Simulation summary

Task: estimate the r2SCAN meta-GGA result for monoclinic lanthanum orthotantalate.
Answer: depth of the self-trapped hole's level 1.92 eV and hole self-trapping energy 0.696 eV

Task: estimate the r2SCAN meta-GGA result for AgSbSO2F6 (space group No. 14).
Answer: depth of the self-trapped hole's level 1.90 eV, hole self-trapping energy 0.88 eV and hole hopping barrier 0.266 eV

Task: estimate the r2SCAN meta-GGA result for Li4WO5 (space group No. 2).
Answer: depth of the self-trapped hole's level 2.57 eV, hole self-trapping energy 0.97 eV and depth of the level of a hole self-trapped on O 2.57 eV

Q: What does r2SCAN meta-GGA give for Mg3TeO6 (space group R-3)?
A: The depth of the self-trapped hole's level is 2.13 eV and the hole self-trapping energy is 0.795 eV.